DFT results

rev-vdW-DF2 run on AuCuPd4Sn4 (space group C2/m) finished: electronic density of states near the Fermi level (within about 0.4 eV) = 0.301 states/eV per atom
DFT-HSE06 run on AlAs3In3P (space group Cm) finished: electronic density of states near the Fermi level (within about 0.4 eV) = 0.382 states/eV per atom, mixing energy relative to In4PAs3 and Al4PAs3 in the C2/m structure = 16.78 meV atom⁻¹
DFT-HSE06 run on Mg2Pd3Sb (space group C2/m) finished: electronic density of states near the Fermi level (within about 0.4 eV) = 0.274 states/eV per atom
OFR2 run on CuSn (space group P2/m) finished: electronic density of states near the Fermi level (within about 0.4 eV) = 0.405 states/eV per atom